Simulation summary

compound  space group  method  remark  net moment [μB per atom]
zinc manganese oxide (Zn₂Mn₃O₈)  C2/m  r²SCAN+U  the magnetic order is undecided  0.69
sodium silver sulfide (NaAg₃S₂)  C2/m  r²SCAN+rVV10  -  0.00
Zn₂RbSbAs  P4/mmm  r²SCAN+rVV10  -  0.00
ThMn₅ intermetallic  Amm2  r²SCAN  the magnetic order is undecided  0.54
lithium iron niobium oxide (Li₃FeNbO₅)  Cm  HSE06  -  0.00
TaO₄B  Pmn2₁  r²SCAN  -  0.00
Ba2AgFeS4  P21/m  r²SCAN+rVV10  -  0.00
thorium titanium hydride (ThTi₂H₆)  R3  PBEsol  -  0.00
rubidium niobium molybdenum telluride (RbNbMo₂Te₃)  P2₁/m  PBE  -  0.00
rubidium copper scandium fluoride (Rb₂Cu₃ScF₁₂)  P1  r²SCAN  the magnetic order is undecided  0.06
Pb3Pa2O8  P4/mmm  r²SCAN  -  0.00
strontium copper oxide (Sr₂Cu₃O₅)  Cmmm  r²SCAN  -  0.00
NiFeGa2S5  R3m  r²SCAN+rVV10  -  0.00
CuCl2  I-42d  r²SCAN+rVV10  -  0.00
spinel Co₂CuO₄  -  PBE  -  0.14
Bi₄Si₃O₁₂  I4̄3m  r²SCAN  -  0.00